Computed values

Formula & Symmetry & Case & Method & Remark & Result \\
\hline
Al3PAs2 & P-3m1 & - & PET-OMat-S (machine-learned potential) & - & Hill-averaged shear modulus G$_H$ 45.52 GPa; Young's modulus (Voigt–Reuss–Hill average) 116.7 GPa; elastic stiffness coefficient c$_{11}$ 148.6 GPa; elastic stiffness coefficient c$_{12}$ 58.98 GPa; elastic stiffness coefficient c$_{13}$ 62.42 GPa; elastic stiffness coefficient c$_{33}$ 137.2 GPa \\
Mn$_3$Ru$_4$Zn & R$\bar{3}$m & - & PET-OMat-S (machine-learned potential) & - & Hill-averaged shear modulus G$_H$ 87.98 GPa; Young's modulus (Voigt–Reuss–Hill average) 229.1 GPa; elastic stiffness coefficient c$_{11}$ 341.1 GPa; elastic stiffness coefficient c$_{12}$ 130.3 GPa; elastic stiffness coefficient c$_{13}$ 106.8 GPa; elastic stiffness coefficient c$_{33}$ 366.0 GPa \\
Ta$_3$W$_2$Mo & Cmmm & - & EAM (force field) & - & Hill-averaged shear modulus G$_H$ 97.87 GPa; Young's modulus (Voigt–Reuss–Hill average) 257.6 GPa; Hill-averaged Poisson ratio 0.316; longitudinal acoustic velocity (polycrystalline average) 4.678 km s⁻¹; transverse elastic wave velocity in the polycrystal 2.426 km s⁻¹; elastic Debye temperature θ$_D$ 316.0 K \\
MoCu$_3$S$_4$ & P$\bar{4}$3m & - & PET-OMat-S (machine-learned potential) & - & Hill-averaged shear modulus G$_H$ 26.22 GPa; Young's modulus (Voigt–Reuss–Hill average) 65.87 GPa; elastic stiffness coefficient c$_{11}$ 95.68 GPa; elastic stiffness coefficient c$_{12}$ 19.70 GPa; elastic stiffness coefficient c$_{44}$ 20.38 GPa; Hill-averaged Poisson ratio 0.256 \\
Ba$_2$ScAgO$_4$ & P4/mmm & - & SevenNet-0 (machine-learned potential) & - & Hill-averaged shear modulus G$_H$ 31.94 GPa; Young's modulus (Voigt–Reuss–Hill average) 84.00 GPa; elastic stiffness coefficient c$_{11}$ 146.0 GPa; elastic stiffness coefficient c$_{12}$ 40.32 GPa; elastic stiffness coefficient c$_{13}$ 35.31 GPa; elastic stiffness coefficient c$_{33}$ 168.2 GPa \\
Ti4CdAg & Pmmn & - & MACE-MPA-0 (machine-learned potential) & - & Hill-averaged shear modulus G$_H$ 33.13 GPa; Young's modulus (Voigt–Reuss–Hill average) 89.60 GPa; Hill-averaged Poisson ratio 0.352; longitudinal acoustic velocity (polycrystalline average) 4.764 km s⁻¹; transverse elastic wave velocity in the polycrystal 2.275 km s⁻¹; elastic Debye temperature θ$_D$ 291.7 K \\
VMo3B4 & Cmc21 & Cmc21 order with 50% unlike pairs & PET-OMAD-S (machine-learned potential) & - & Hill-averaged shear modulus G$_H$ 164.6 GPa; Young's modulus (Voigt–Reuss–Hill average) 413.0 GPa; highest Γ-point phonon frequency of the simulation cell 706.9 cm-1; total-energy difference E − E(ordered Pm) 3.062 meV atom⁻¹; Hill-averaged Poisson ratio 0.254; longitudinal acoustic velocity (polycrystalline average) 7.891 km s⁻¹ \\
PtTi$_7$ & Fm$\bar{3}$m & - & GFN1-xTB (tight binding) & - & Hill-averaged shear modulus G$_H$ 59.15 GPa; Young's modulus (Voigt–Reuss–Hill average) 157.2 GPa; elastic stiffness coefficient c$_{11}$ 215.9 GPa; elastic stiffness coefficient c$_{12}$ 121.8 GPa; elastic stiffness coefficient c$_{44}$ 68.92 GPa; Hill-averaged Poisson ratio 0.329 \\
Ta$_8$Si & I4/mmm & - & MACE-MPA-0 (machine-learned potential) & doubtful: the cell is unstable against strain in DFT & Hill-averaged shear modulus G$_H$ 45.21 GPa; Young's modulus (Voigt–Reuss–Hill average) 126.6 GPa; elastic stiffness coefficient c$_{11}$ 254.4 GPa; elastic stiffness coefficient c$_{12}$ 223.1 GPa; elastic stiffness coefficient c$_{13}$ 169.1 GPa; elastic stiffness coefficient c$_{33}$ 267.8 GPa \\
BaZnBiH & P3m1 & constrained to the SrZnBiH lattice & GGA-PBEsol & - & Hill-averaged shear modulus G$_H$ 36.83 GPa; Young's modulus (Voigt–Reuss–Hill average) 91.42 GPa; elastic stiffness coefficient c$_{11}$ 133.8 GPa; elastic stiffness coefficient c$_{12}$ 39.78 GPa; elastic stiffness coefficient c$_{13}$ 36.82 GPa \\
Ba$_2$SnZr$_3$O$_9$ & P4/mmm & - & MACE-MPA-0 (machine-learned potential) & - & Hill-averaged shear modulus G$_H$ 55.42 GPa; Young's modulus (Voigt–Reuss–Hill average) 148.7 GPa; elastic stiffness coefficient c$_{11}$ 285.5 GPa; elastic stiffness coefficient c$_{12}$ 95.57 GPa; elastic stiffness coefficient c$_{13}$ 87.84 GPa; elastic stiffness coefficient c$_{33}$ 291.0 GPa \\
LaAg$_5$Se$_4$ & C2/m & - & PET-OMAD-S (machine-learned potential) & - & Hill-averaged shear modulus G$_H$ 6.52 GPa; Young's modulus (Voigt–Reuss–Hill average) 18.67 GPa; Hill-averaged Poisson ratio 0.431; longitudinal acoustic velocity (polycrystalline average) 2.756 km s⁻¹; transverse elastic wave velocity in the polycrystal 0.957 km s⁻¹; elastic Debye temperature θ$_D$ 113.6 K \\
HfTiS3Se & Pm & - & r2SCAN+D3(BJ) & - & Hill-averaged shear modulus G$_H$ 28.19 GPa; Young's modulus (Voigt–Reuss–Hill average) 68.56 GPa; Hill-averaged Poisson ratio 0.216 \\
Fe$_7$Ir & I4/mmm & - & SevenNet-0 (machine-learned potential) & - & Hill-averaged shear modulus G$_H$ 44.17 GPa; Young's modulus (Voigt–Reuss–Hill average) 124.1 GPa; elastic stiffness coefficient c$_{11}$ 316.8 GPa; elastic stiffness coefficient c$_{12}$ 149.3 GPa; elastic stiffness coefficient c$_{13}$ 204.6 GPa; elastic stiffness coefficient c$_{33}$ 222.4 GPa \\
TaW2Ti4Cr2 & C2/m & - & MACE-MPA-0 (machine-learned potential) & - & Hill-averaged shear modulus G$_H$ 52.91 GPa; Young's modulus (Voigt–Reuss–Hill average) 143.3 GPa; Hill-averaged Poisson ratio 0.354; longitudinal acoustic velocity (polycrystalline average) 4.827 km s⁻¹; transverse elastic wave velocity in the polycrystal 2.294 km s⁻¹; elastic Debye temperature θ$_D$ 308.2 K \\
Cu$_5$Al$_3$ & P3m1 & - & r²SCAN & - & Hill-averaged shear modulus G$_H$ 46.10 GPa; Young's modulus (Voigt–Reuss–Hill average) 123.4 GPa; elastic stiffness coefficient c$_{11}$ 180.1 GPa; elastic stiffness coefficient c$_{12}$ 106.3 GPa; elastic stiffness coefficient c$_{13}$ 83.82 GPa; elastic stiffness coefficient c$_{33}$ 244.6 GPa \\
CuAl2PSe2 & I-4m2 & - & SevenNet-0 (machine-learned potential) & - & Hill-averaged shear modulus G$_H$ 24.12 GPa; Young's modulus (Voigt–Reuss–Hill average) 64.86 GPa; elastic stiffness coefficient c$_{11}$ 104.8 GPa; elastic stiffness coefficient c$_{12}$ 38.56 GPa; elastic stiffness coefficient c$_{13}$ 59.83 GPa; elastic stiffness coefficient c$_{33}$ 103.8 GPa \\
ordered LaTa$_{0.5}$Nb$_{0.5}$N$_2$O & Pm & - & MACE-MPA-0 (machine-learned potential) & - & Hill-averaged shear modulus G$_H$ 85.20 GPa; Young's modulus (Voigt–Reuss–Hill average) 215.9 GPa; Hill-averaged Poisson ratio 0.267; longitudinal acoustic velocity (polycrystalline average) 5.870 km s⁻¹; transverse elastic wave velocity in the polycrystal 3.309 km s⁻¹; elastic Debye temperature θ$_D$ 458.6 K \\
imiterite (Ag$_2$HgS$_2$) & - & - & GGA-PBEsol & - & Hill-averaged shear modulus G$_H$ 14.15 GPa; Young's modulus (Voigt–Reuss–Hill average) 39.64 GPa; Hill-averaged Poisson ratio 0.401; longitudinal acoustic velocity (polycrystalline average) 3.249 km s⁻¹; transverse elastic wave velocity in the polycrystal 1.322 km s⁻¹ \\
Ni$_3$AuS & Pm$\bar{3}$m & - & r²SCAN & - & Hill-averaged shear modulus G$_H$ 33.74 GPa; Young's modulus (Voigt–Reuss–Hill average) 94.14 GPa; elastic stiffness coefficient c$_{11}$ 332.4 GPa; elastic stiffness coefficient c$_{12}$ 58.54 GPa; elastic stiffness coefficient c$_{44}$ 5.71 GPa; Hill-averaged Poisson ratio 0.395 \\
ordered CuGaS$_{0.5}$Se$_{1.5}$ & P1 & - & PET-OMat-S+D3(BJ) (machine-learned potential) & - & Hill-averaged shear modulus G$_H$ 29.04 GPa; Young's modulus (Voigt–Reuss–Hill average) 76.76 GPa; Hill-averaged Poisson ratio 0.321; longitudinal acoustic velocity (polycrystalline average) 4.546 km s⁻¹; transverse elastic wave velocity in the polycrystal 2.332 km s⁻¹; elastic Debye temperature θ$_D$ 282.7 K \\
AgCd$_2$InSe$_4$ & I$\bar{4}$2m & - & PET-OMAD-S+D3(BJ) (machine-learned potential) & - & Hill-averaged shear modulus G$_H$ 13.51 GPa; Young's modulus (Voigt–Reuss–Hill average) 37.54 GPa; elastic stiffness coefficient c$_{11}$ 67.50 GPa; elastic stiffness coefficient c$_{12}$ 52.54 GPa; elastic stiffness coefficient c$_{13}$ 51.62 GPa; elastic stiffness coefficient c$_{33}$ 64.93 GPa \\
HgMn$_2$Zn$_2$STe$_4$ & P1 & - & SevenNet-0 (machine-learned potential) & - & Hill-averaged shear modulus G$_H$ 11.08 GPa; Young's modulus (Voigt–Reuss–Hill average) 30.61 GPa; Hill-averaged Poisson ratio 0.381; longitudinal acoustic velocity (polycrystalline average) 3.232 km s⁻¹; transverse elastic wave velocity in the polycrystal 1.417 km s⁻¹; elastic Debye temperature θ$_D$ 154.0 K \\
IrTl$_2$BiO$_8$ & Cmmm & - & SevenNet-l3i5 (machine-learned potential) & - & Hill-averaged shear modulus G$_H$ 38.92 GPa; Young's modulus (Voigt–Reuss–Hill average) 102.6 GPa; Hill-averaged Poisson ratio 0.319; longitudinal acoustic velocity (polycrystalline average) 4.007 km s⁻¹; transverse elastic wave velocity in the polycrystal 2.068 km s⁻¹; elastic Debye temperature θ$_D$ 284.2 K \\